| Compound | Symmetry | Case | Method | Result | experimental value |
|---|---|---|---|---|---|
| TaW2 | I4/mmm | - | DFT-PBEsol | volumetric mass density 18.71 g/cm3; average nearest-neighbor distance 2.743 Å; cell length a 3.184 Å; c-axis lattice parameter 9.603 Å; mean distance d_avg of the 8 nearest atoms from the W site 2.753 Å | - |
| L12 ScAl3 | Pm-3m | -3% biaxial strain in the (110) plane | DFT-PBEsol | volumetric mass density 3.239 g/cm3; average nearest-neighbor distance 2.793 Å; shortest Al nearest-neighbour distance 2.793 Å; longest Al bond length in the first coordination shell 2.925 Å; strain perpendicular to the (110) plane 1.602 % | unstrained ScAl3 (Pm-3m): density = 3.032 g/cm³ (X-ray density) |
| HfAlC₂ | P6̄m2, No. 187 | - | DFT-PBEsol | volumetric mass density 7.257 g/cm3; average nearest-neighbor distance 2.139 Å; cell length a 3.705 Å; c-axis lattice parameter 4.417 Å; mean distance d_avg of the 4 nearest atoms from the Hf site 2.156 Å | - |
| BiPd | P6₃/mmc, No. 194 | - | DFT-PBEsol | volumetric mass density 11.84 g/cm3; average nearest-neighbor distance 2.828 Å; cell length a 4.253 Å; c-axis lattice parameter 5.648 Å; mean distance d_avg of the 6 nearest atoms from the Bi site 2.832 Å | density = 11.88 g/cm³ (sobolevskite, X-ray density), a = 4.23, c = 5.69 Å (sobolevskite) |
| TaSiC₂ | P3m1, No. 156 | - | DFT-PBEsol | volumetric mass density 7.952 g/cm3; average nearest-neighbor distance 1.954 Å; cell length a 3.194 Å; c-axis lattice parameter 5.509 Å; mean distance d_avg of the 4 nearest atoms from the Ta site 2.073 Å | - |
| CuAu-type In₀.₅Ga₀.₅P | - | - | DFT-PBEsol | volumetric mass density 4.522 g/cm3; average nearest-neighbor distance 2.417 Å; mean interatomic distance between indium and its 4 nearest neighbouring atoms 2.521 Å; mean interatomic distance between gallium and its 4 nearest neighbouring atoms 2.381 Å | - |
| Ti2In | I4/mmm | - | DFT-PBEsol | volumetric mass density 6.444 g/cm3; average nearest-neighbor distance 2.853 Å; cell length a 2.890 Å; c-axis lattice parameter 12.99 Å; mean distance d_avg of the 12 nearest atoms from the In site 2.997 Å | - |
| NbTiVN₃ | I4mm, No. 107 | - | DFT-r2SCAN | volumetric mass density 6.644 g/cm3; average nearest-neighbor distance 2.064 Å; cell length a 3.013 Å; c-axis lattice parameter 12.87 Å; mean distance d_avg of the 6 nearest atoms from the V site 2.146 Å | - |
| lanthanum monophosphide | P6₃/mmc, No. 194 | - | DFT-r2SCAN | volumetric mass density 4.930 g/cm3; average nearest-neighbor distance 3.062 Å; cell length a 4.221 Å; c-axis lattice parameter 7.415 Å; mean distance d_avg of the 6 nearest atoms from the P site 3.062 Å | LaP (Fm-3m): density = 5.22 g/cm³ |
| CuBr | P63mc | - | DFT-PBEsol | volumetric mass density 5.457 g/cm3; average nearest-neighbor distance 2.414 Å; cell length a 3.938 Å; c-axis lattice parameter 6.499 Å; mean distance d_avg of the 4 nearest atoms from the Br site 2.420 Å | a = 4.06 Å (hP4); CuBr (F-43m): density = 5.05 g/cm³ |
| LiNa₂Sb | P6₃mc, No. 186 | - | DFT-PBEsol | volumetric mass density 2.805 g/cm3; average nearest-neighbor distance 2.916 Å; cell length a 5.198 Å; c-axis lattice parameter 8.840 Å; mean interatomic distance between sodium and its 9 nearest neighbouring atoms 3.259 Å; mean interatomic distance between lithium and its 9 nearest neighbouring atoms 3.206 Å | - |
| TaWC₂ | Pmm2, No. 25 | - | DFT-PBEsol | volumetric mass density 14.98 g/cm3; average nearest-neighbor distance 2.203 Å; cell length a 2.845 Å; cell parameter along the b axis 2.960 Å; c-axis lattice parameter 5.119 Å; mean distance d_avg of the 6 nearest atoms from the Ta site 2.244 Å | - |
| B2 IrAl | Pm3̄m, No. 221 | - | DFT-PBEsol | volumetric mass density 13.61 g/cm3; average nearest-neighbor distance 2.590 Å; cell length a 2.991 Å; mean distance d_avg of the 8 nearest atoms from the Al site 2.590 Å | density = 13.709 g/cm³ (X-ray), a = 2.985 Å (B2) |
| Ti3InN4 | Pm-3m | - | DFT-PBEsol | volumetric mass density 6.396 g/cm3; average nearest-neighbor distance 2.169 Å; cell length a 4.338 Å; mean interatomic distance between titanium and its 6 nearest neighbouring atoms 2.169 Å; mean interatomic distance between indium and its 6 nearest neighbouring atoms 2.169 Å | - |
| niningerite (magnesium monosulfide) | - | +2% uniaxial strain along [001] | DFT-PBEsol | volumetric mass density 2.662 g/cm3; average nearest-neighbor distance 2.580 Å; shortest S nearest-neighbour distance 2.580 Å; longest S bond length in the first coordination shell 2.642 Å; mean lateral strain ε_lat -0.405 % | unstrained MgS (cubic, Fm-3m): density = 2.68 g/cm³ (298 K) |
| ordered TaAs₀.₂₅P₀.₇₅ | C2, No. 5 | - | DFT-PBEsol | volumetric mass density 11.67 g/cm3; average nearest-neighbor distance 2.519 Å; cell length a 4.727 Å; cell parameter along the b axis 11.35 Å; c-axis lattice parameter 4.729 Å; cell angle beta (conventional cell) 90.35 degrees | - |